fergusonite lutetium orthoniobate, +2% biaxial strain in the (001) plane; DFT (PBEsol); volume: 11.9 Å³/atom
Zn3Ga2Se6 (R3), +2% uniaxial strain along [0001], other dimensions held; DD-r2SCANH; computed band gap: 2.58 eV
Al4NbHf (F-43m, cubic); DFT (PBEsol); volume: 16.2 Å³/atom
Al3BP3As (Pmm2, orthorhombic), +0.5% biaxial strain in the (001) plane; hybrid DFT (HSE06); computed smallest direct gap: 1.497 eV